| Formula | Space group | Method | Maximum site-projected spin moment [Bohr magnetons] | lab value |
|---|---|---|---|---|
| monoclinic potassium iron chloride (KFeCl3) | C2/m | HSE06 | 3.401 | KFeCl3 (Pnma): ordered moment = 4.1 μB (for Fe, 4.2 K, neutron diffraction) |